First-principles data

When O-covered Ru(0001) prepared by dosing 3 L of O2 at 300 K is calculated with BEEF-vdW (VASP), the adsorption energy of the last O atoms added is -2.12 eV and the average adsorption energy per O atom is -2.41 eV.